Calculated properties

We ran r2SCAN+U shifted to the HSE06 gap on MgCr2(PO4)2 (space group P-1) and found that its refractive index at 589 nm (at 44° from b) is 1.69, its refractive index at 589 nm (at 20° from a) is 1.71 and its refractive index at 589 nm (at 34° from c) is 1.73.

When CuGaCrO4 (space group P4122) is calculated with r2SCAN+U shifted to the HSE06 gap, the refractive index at 589 nm (across c) is 2.70 and the refractive index at 589 nm (along c) is 2.75.